According to DFT (LDA), C3HClTe3 in P2_1/c (at p = 2 GPa) has a hole mass (harmonic mean over directions) of 1.100 m_e. At the r2SCAN+D3(BJ) level, magnesium metasilicate post-perovskite in Cmcm (+1.2% axial strain in the [100] direction) (remark: doubtful) shows a hole mass (harmonic mean over directions) of 1.182 m_e.